DFT results

We ran HSE06 ΔSCF on r2SCAN geometries on an amorphous mixed oxide of indium, gallium and zinc in the atomic proportions 1:1:4 (defect-free, melt-quenched sample 5) (remark: such values missed their lab check; a learned potential made the glass) and found that its shift in mean XPS binding energy difference (O 1s − In 3d), referenced to crystalline In2O3 is 0.11 eV, its Δ(ΔBE) vs. crystalline β-Ga2O3 (mean O 1s BE minus mean Ga 2p BE) is -0.15 eV and its shift in mean XPS binding energy difference (O 1s − Zn 2p), referenced to crystalline ZnO is -0.25 eV. We ran r2SCAN ΔSCF on an amorphous mixed oxide of indium, gallium and zinc in the atomic proportions 2:3:1 (non-defective) (remark: such values missed their lab check; a learned potential made the glass) and found that its change in mean BE difference (O 1s minus In 3d) relative to crystalline In2O3, upper extreme of 8 quenched samples is 0.29 eV, its 1σ scatter of the shift in mean BE(O 1s) − mean BE(In 3d) over 8 quenched structures is 0.09 eV, its shift in mean EB(O 1s) − EB(Zn 2p) with respect to crystalline ZnO, mean over 8 quenched samples is -0.27 eV, its change in the mean O 1s − Zn 2p binding-energy difference relative to crystalline ZnO, lowest of 8 quenched samples is -0.47 eV, its change in mean BE difference (O 1s minus Zn 2p) relative to crystalline ZnO, upper extreme of 8 quenched samples is -0.10 eV and its 1σ scatter of the shift in mean BE(O 1s) − mean BE(Zn 2p) over 8 quenched structures is 0.13 eV. When an amorphous mixed oxide of indium, gallium and zinc in the atomic proportions 2:1:3 (defect-free, melt-quenched sample 3) is calculated with HSE06 ΔSCF on r2SCAN geometries (remark: such values missed their lab check; a learned potential made the glass), the shift in mean XPS binding energy difference (O 1s − In 3d), referenced to crystalline In2O3 is 0.11 eV, the Δ(ΔBE) vs. crystalline β-Ga2O3 (mean O 1s BE minus mean Ga 2p BE) is -0.27 eV and the shift in mean XPS binding energy difference (O 1s − Zn 2p), referenced to crystalline ZnO is -0.31 eV.